Within r2SCAN+rVV10, (XeF2)(N2O4) (P-1) is found to have a shortest N–O distance of 1.19 Å and a shortest Xe–F distance of 2.01 Å. Within r2SCAN+rVV10, C14H9BrOS (P21) is found to have an electron effective mass m* of 3.70 m₀. Cs2Pa3IrO12 (C2/m) was studied in r²SCAN, where its electron effective mass m* equals 4.90 m₀. TiNb2Pt (P42/mmc) was studied in r²SCAN, where its E_form equals -0.57 eV atom⁻¹. C19H12ClN3O (P-1) was studied in r2SCAN+rVV10, where its volume equals 9.8 Å³ per atom. MgTi2O4 (P1) was studied in HSE06, where its theoretical minimum direct band gap equals 1.65 eV. Within r2SCAN+rVV10, CrTe2 (P63mc) is found to have a Fermi-level DOS including spin-orbit effects of 0.45 per eV per atom. Within r²SCAN, ErTmO2Se (P21/m) is found to have an energy separation between the two highest valence bands of 0.10 eV. ZrIr2 (I41/amd) was studied in r²SCAN, where its absorptive part of the interband relative permittivity at 3 eV equals 23 and its absorptive part of the interband relative permittivity at 5 eV equals 14. V2RuGe (Ama2) was studied in r²SCAN, where its E_form equals -0.44 eV atom⁻¹. La2Al4O9 (Pbam) was studied in r²SCAN, where its O 2p orbital occupancy per atom equals 5.0 and its VBM-referenced center of mass of the occupied O 2p partial DOS equals -2.18 eV. Within r²SCAN, CuZrNS (R-3m) is found to have an energy separation between the two highest valence bands of 0.00 eV. Ti4NiZn5 (P4/mmm) was studied in r²SCAN, where its unscreened intraband plasma energy equals 4.23 eV, its lowest of the three principal unscreened plasma energies equals 3.06 eV, its lowest plasmon frequency equals 15.00 eV, its plasmonic figure of merit −ε′/ε″ at 633 nm equals 0.05, its αs (opaque sample) equals 43 % and its luminous transmittance of a 10 nm thick film equals 29 %. Within r²SCAN, Sc2Ru3Ga (R-3m) is found to have a magnetisation μ0M of 0.22 T and a spin polarization ratio at the Fermi level of 24 %. Ru-99 Moessbauer spectrometry of MnRuPtZn (F-43m) was studied in r²SCAN, where its isomer shift at Ru nuclei with respect to a metallic Ru absorber equals -0.51 mm/s, its Mössbauer quadrupole coupling of ruthenium equals -0.04 mm/s, its electric field gradient (EFG) Vzz at ruthenium nuclei equals -0.52 ×10²¹ V/m² and its Ru-site field-gradient asymmetry parameter equals 0.00. Within r2SCAN+rVV10, Tb5CoSb2 (Pnma) is found to have a Tb 5d orbital occupancy per atom of 2.2, an occupied Tb 5d band center relative to the Fermi level of -1.93 eV, a Co 3d orbital occupancy per atom of 7.9, an occupied Co 3d band center relative to the Fermi level of -1.77 eV, a Sb 5s orbital occupancy per atom of 1.5 and an occupied Sb 5s band center relative to the Fermi level of -9.87 eV. Sr3Fe2TiO9 (P-3m1) was studied in r²SCAN, where its ⟨μ_spin(Fe)⟩ including induced moments equals 3.98 μ_B. Co2As2O7 (Cm) was studied in r2SCAN+U, where its largest sphere-integrated spin magnetic moment equals 2.61 μ_B and its altermagnetic stabilisation energy, min E_other − min EAM equals -1.6 meV per magnetic atom. Within r²SCAN, CaCu2SiS4 (I-42m) is found to have a magnitude of the S quadrupole coupling constant of 15.4 MHz and a maximum sulfur nuclear quadrupole resonance (NQR) frequency of 8.47 MHz. Np-237 Moessbauer spectrometry of NpHCl5 (C2/c) was studied in r2SCAN+rVV10, where its Np isomer shift relative to NpAl2 equals -3 mm/s. Hf(H2PO4)(PO4)·2H2O (P21) was studied in r2SCAN+rVV10, where its O 2p orbital occupancy per atom equals 5.0 and its VBM-referenced center of mass of the occupied O 2p partial DOS equals -2.96 eV. CaMg2VF8 (Cmmm) was studied in r2SCAN+U, where its electron effective mass m* equals 0.56 m₀. Within HSE06, Cs2AlBSe4 (C2) is found to have a theoretical minimum direct band gap of 3.95 eV and a theoretical band gap including spin-orbit coupling of 3.66 eV. Within r²SCAN, Ca3La2PuN6 (C2/m) is found to have a density-of-states mass of conduction electrons of 7.3 m₀, a conduction band effective density of states Nc at 300 K of 4.9e+20 per cm³, an energy offset of the next same-spin conduction band of 0.10 eV, an effective mass of a hole (m*h) of 3.7 m₀, a m*_DOS,h of 4.8 m₀ and an effective DOS Nv (T = 300 K) of 2.6e+20 per cm³. Within r²SCAN, Ba2Zn2As2O (P63/mmc) is found to have an average Ba Bader charge of 1.39 e, an average Zn Bader charge of 0.59 e, an average As Bader charge of -1.29 e and an average O Bader charge of -1.36 e. Within r2SCAN+rVV10, Cs5PtO2Se (P4/mmm) is found to have a shortest Pt–O distance of 1.93 Å, a shortest Cs–O distance of 2.86 Å and a shortest Cs–Se distance of 3.87 Å. Within r2SCAN+U+rVV10, Mn3(SeO3)4 (P-1) is found to have a theoretical minimum direct band gap of 0.81 eV. Within r²SCAN, RbHB2P2O9 (P21/c) is found to have a magnitude of the H quadrupole coupling constant of 0.097 MHz and a maximum hydrogen nuclear quadrupole resonance (NQR) frequency of 0.078 MHz. Ta3V3Sn2 (R32) was studied in r²SCAN, where its resistivity × MFP, worst axis equals 24.5 ×10⁻¹⁶ Ω m². anti-K2NiF4-type Sr4Sb2O was studied in r2SCAN+rVV10, where its modulus of rigidity equals 31.8 GPa, its Young's modulus E equals 77.8 GPa, its Poisson ratio equals 0.22, its crystallographic density Dx equals 4.79 g/cm³, its bulk modulus B equals 46.7 GPa and its A^U equals 0.10. Within r²SCAN, Ti2Ni2Pt (P4/mbm) is found to have an orbital-resolved DOS at EF for Ti 3d (eV⁻¹ per Ti atom) of 0.75, an orbital-resolved DOS at EF for Ni 3d (eV⁻¹ per Ni atom) of 0.30 and an orbital-resolved DOS at EF for Pt 5d (eV⁻¹ per Pt atom) of 0.13. Within r²SCAN, NaY(CN2)2 (Pbcn) is found to have a me*[100] of 0.91 m₀, an electron m* (∥ c) of 2.9 m₀ and an electron effective mass along [010] of 3.1 m₀.